Simulation summary

Within r²SCAN, hexagonal TiPdGe in #189 (+1% axial strain in the [1-100] direction) is found to have a density of states within about 0.2 eV of the Fermi level of 0.439 states/eV per atom, an energy relative to the unstrained cell of 0.655 meV/atom and a uniaxial stress, positive in tension of 1.534 GPa.